First-principles data

gas-phase formation of MoO2(SiH3)I and SiH3I from MoO2I2 and Si2H6 by silylation by ωB97X-D3(BJ) → transition-state entropy at 298 K and 1 bar (relative to the separated reactants, singlet path) -173.0 J/(mol K), zero-point contribution to the transition-state enthalpy (relative to the separated reactants, singlet path) 7.6 kJ/mol
the gas-phase dissociation SnCl2(OtBu) → SnCl(OtBu) + Cl by B2GP-PLYP-D3(BJ)//ωB97X-D3(BJ) (remark: not checked against measurements) → bond dissociation energy (BDE) at 0 K 1.74 eV
the reaction Mo(NH3)Br4* → Mo(HBr)(NH2)Br3* on Mo/N-terminated β-Mo2N(001) by rev-vdW-DF2 → TS N···H distance (bond cleavage) 1.63 angstrom, Br-H bond length in the transition state (forming bond) 1.55 angstrom, rigid-slab imaginary frequency at the first-order saddle point, given as a positive number 129 cm⁻¹, transition-state net Bader charge of the adsorbate -1.02 e, zero-point energy correction to the forward activation energy -0.18 eV
bare W(110) versus amorphous Si3N4 with 4.3 NH2 and 4.3 NH per nm², initial uptake of MoCl5 after the inhibitor acetylacetone (enol) (100 Pa; a full layer wherever it stays), precursor at 10 Pa by transition-state theory on rev-vdW-DF2//r²SCAN+rVV10 (no better than guessing on published processes) (remark: this method missed its lab check on sticking probabilities; first steps on ideal surfaces, not a film's selectivity; one patch of a glass that a learned potential made; the limits are for a further step that takes 1 s or no time; the slab has a lower form; this approach missed its lab check on selectivity; uptake on Si3N4 may be too high; uptake on W(110) is rough) → lower limit of log10 of the uptake-rate ratio W(110)/Si3N4 at 250 °C -5.4, lower limit of log10 of the uptake-rate ratio W(110)/Si3N4 at 400 °C -7.6, lower limit of log10 of the uptake-rate ratio W(110)/Si3N4 at 550 °C -9.5, log10(uptake rate on W(110) / uptake rate on Si3N4) at 250 °C, upper limit -2.6, log10(uptake rate on W(110) / uptake rate on Si3N4) at 400 °C, upper limit -2.6, log10(uptake rate on W(110) / uptake rate on Si3N4) at 550 °C, upper limit -2.1
Al(hfac)(CH3)2 adsorbed on Ru(0001), hfac: hexafluoroacetylacetonate by optB88-vdW//rev-vdW-DF2 (remark: the same calculation in rev-vdW-DF2 missed its lab check; some starts fell apart, so it may be short-lived) → adsorption energy E_ads (negative = bound) -2.74 eV, formation energy referenced to solid Al and gas-phase CH4, H2O, HF and H2 5.92 eV
amorphous oxide with a metal composition of In:Ga:Zn = 1:2:1, Ga atom (bonded to 4 O; to 5 O without the defect; 2.62 Å from the defect) at an O vacancy (charge 0; the missing O was bonded to 3 Ga; nearest metals Ga at 1.5 Å, Ga at 1.7 Å, Ga at 2.6 Å, Ga at 3.4 Å and Zn at 3.4 Å) by LAK on r²SCAN geometries (remark: such values missed their lab check; a learned potential made the glass) → ⁷¹Ga quadrupole coupling C_Q (eQV_zz/h) -13.7 MHz
TiN (Fm-3m), S trapped at a vacancy of N, S next to 6 Ti, including the vacancy's formation, S taken from H2S with release of H2, removed N referred to the pure element by r²SCAN (remark: not checked against measurements) → energy of solution ΔE_sol (ZPE not included) 3.57 eV, zero-point-corrected energy of solution ΔE_sol 3.51 eV
amorphous SiO2 with 4.1 Si-CH3 groups/nm², C atom (in C6H10; bonded to 2 C, and to Si of the surface) of reacted 3-hexyne (turned into C7H13 (with CH3 from the slab, on Si)), at a coverage of 0.69/nm² by HSE06 ΔSCF on r²SCAN+rVV10 geometries (remark: its lab check passed, but had no case like this; one small patch, and a learned potential made the glass; other products may be lower) → EB(C 1s) (adsorbate-free surface E_vac = 0, calibrated to one experimental line) 288.65 eV
hydroxylated α-Al2O3(0001), with 5.1 terminal OH and 5.1 bridging OH per nm², etch step *Al + *OH + HF(g) → *Al-F + H2O(g) (HF turning OH into H2O), A = 1.37 nm² per surface cell by transition-state theory on RPBE//r²SCAN+rVV10 (remark: not checked against measurements; the products lie above the transition state) → log10(k/s⁻¹) from the adsorbed state at 25 °C 8.9, log10(k/s⁻¹) from the adsorbed state at 250 °C 10.4, log10(k/s⁻¹) from the adsorbed state at 600 °C 11.2
InGaZnO4 (P2/m, monoclinic), Au substituting for Ga (Au(Ga)), no cation disorder, net spin moment per supercell 0 μB in charge state 0 and 1 μB in charge state -1 by HISS (remark: such values missed their lab check) → vertical photoionisation energy for electron release from charge state -1 2.38 eV, vertical emission energy for radiative hole capture at charge state -1 1.66 eV
gaseous tin tetrabromide (SnBr4), Br atom (bonded to Sn; one of 4 alike), isolated molecule by r²SCAN+rVV10 → bromine–tin bond length 2.45 angstrom
Cu (Fm-3m, cubic), brittle cleavage along a (111) sheet of Y solutes occupying Cu lattice sites, Y at the cleaved surface after relaxation, Y areal density 4.52 nm⁻², i.e. 1 per 4 in-plane primitive cells, uncharged cell, interlayer spacing 2.06 Å at the cut by r²SCAN → work function φ (of the face with Y) 2.25 eV
loss of one O atom from adsorbed MoO2Br2 to the Mo(110) surface, leaving MoOBr2* and O*, at a hydrogen precoverage of 10.7 atoms per nm², lateral cell area: 1.12 nm² by rev-vdW-DF2 (remark: this method missed its lab check on clean surfaces' barriers; it may split as it lands; the layer rearranges into a higher form than its reference, and a lower one may exist) → forward activation barrier from the adsorbed reactant 0.46 eV
In2O3 (Ia-3) with Nb on 6.25% of the In sites (1.9×10²¹ cm⁻³), periodic array of neutral dopants, site beside 6 O, at the undoped r2SCAN lattice, site symmetry 2, no spin-orbit coupling by TASK on r²SCAN geometries (remark: not checked against measurements; another form is close in energy, and other methods may prefer it) → mean energy of the lowest majority-spin Nb d level in the conduction band (above the valence band edge) 3.86 eV, bottom of the lowest majority-spin Nb d level in the conduction band (above the valence band edge) 3.71 eV, top of the lowest majority-spin Nb d level in the conduction band (above the valence band edge) 4.00 eV, lowest majority-spin Nb d-level occupancy in the CB 100 %, share on Nb of the lowest majority-spin Nb d level in the conduction band 71 %
Σ11 (332)[1-10] symmetric tilt grain boundary in rock-salt TiC by RPBE (remark: not checked against measurements) → interfacial energy of the grain boundary 2.032 J/m²
amorphous oxide with a metal composition of In:Ga:Zn = 5:1:3, Zn atom (bonded to 4 O; 3.45 Å from the defect) at an O vacancy (charge +2; the missing O was bonded to 1 Ga and 2 Zn; nearest metals Zn at 2.4 Å, Ga at 2.5 Å, Zn at 2.7 Å, Zn at 3.0 Å and Zn at 3.4 Å) by r²SCAN (remark: not checked against measurements; a learned potential made the glass; includes a lasting rearrangement of the glass; without the cell's charged background, about 0.2 eV higher per unit of positive charge; with the core hole its sign may differ) → initial-state Zn 1s core-level shift (CLS) from the mean Zn binding energy in the defect-free film -0.34 eV, defect-induced initial-state shift in the Zn 1s binding energy of the same atom -0.32 eV
a-Ta2O5 slab with 4.7 surface OH per nm², tetrakis(dimethylamido)hafnium adsorbed on a full inhibitor layer of aniline (bound by aniline + OH* → C6H6N* + H2O; 3.9 per nm²), less one molecule per cell,, slab cell with a surface area of 1.27 nm² by optB88-vdW//r²SCAN+rVV10 (remark: not checked against measurements; one patch of a glass that a learned potential made; the slab has a lower form) → non-dissociative adsorption energy (negative if bound) -1.00 eV
(10-10) face of AlN whose topmost Al atoms each carry one NH2 and whose topmost N atoms each carry one H, band of the rock of NH2 bonded to Al (mixed with the Al-N stretch of NH2 bonded to Al; motion of the slab's own bonds; 7 modes per cell) at the reacting site before the step N-H* + HfCl4 → N-HfCl3* + HCl, A_cell = 0.9 nm² by GGA-PBEsol (remark: not checked against measurements) → IR intensity per cell from the dynamic dipole normal to the surface 66 km/mol
bare Mo(110) versus amorphous HfO2 with 6.7 OH per nm², initial uptake of tetrakis(dimethylamido)hafnium after the inhibitor 3-hexyne (100 Pa; a full layer wherever it stays), precursor at 10 Pa by transition-state theory on rev-vdW-DF2//r²SCAN+rVV10 (no better than guessing on published processes) (remark: this method missed its lab check on sticking probabilities; first steps on ideal surfaces, not a film's selectivity; one patch of a glass that a learned potential made; this approach missed its lab check on selectivity; uptake on Mo(110) is rough) → log10 of the uptake rate ratio of Mo(110) to HfO2 at 150 °C -30.2, log10 of the uptake rate ratio of Mo(110) to HfO2 at 250 °C -26.3, log10 of the uptake rate ratio of Mo(110) to HfO2 at 350 °C -23.5
clean Si(001)-2x1, reaction SiH2Cl2(g) → SiHCl2* + H* (dissociative adsorption) at the two atoms of one dimer (bare Ge and bare Ge), lateral cell area of 2.36 nm² by transition-state theory on r²SCAN+rVV10 (remark: this method missed its lab check on barriers) → log10(k/s⁻¹) from the adsorbed state at 800 °C 9.6, log10(k/s⁻¹) from the adsorbed state at 1000 °C 10.0
the gas-phase dissociation SiH3(OH)⁺ → SiH3⁺ + OH by ωB97M-V//ωB97X-D3(BJ) (remark: not checked against measurements) → energy of dissociation at 0 K 2.40 eV
a Si dangling bond (backed by two N and one O) with As in place of the Si near the interface of SiO2 on Si3N4, 0.7 Å into the amorphous Si3N4 from interface 2 by HISS (remark: one site in one model; shallow levels aren't counted) → stable charge state at the VBM of amorphous Si3N4 0.00 e, equilibrium charge state at EF = EC in a-Si3N4 -2 e
amorphous form of Ga2O3, Ga atom (bonded to 4 O; 3.92 Å from the defect) at an O vacancy (charge 0; the missing O was bonded to 4 Ga; nearest metals Ga at 1.5 Å, Ga at 1.8 Å, Ga at 2.3 Å, Ga at 2.3 Å and Ga at 3.4 Å) by HSE06 on r²SCAN geometries (remark: such values missed their lab check; a learned potential made the glass) → ⁷¹Ga quadrupole coupling C_Q (eQV_zz/h) -18.4 MHz
first transition state in the aqueous cleavage of the Ga-As bond of Ga(OH)2(H2O)-AsH2 (a cluster model of GaAs) by acid hydrolysis with H3O⁺, 6 further explicit waters, etchant at 1 mol/L, hydrolysis; at this point: 3 H transfers by B3LYP-D4/C-PCM → Ga-As bond distance (bond to the leaving group) 2.426 angstrom, imaginary-mode frequency νi (magnitude) 1072 cm⁻¹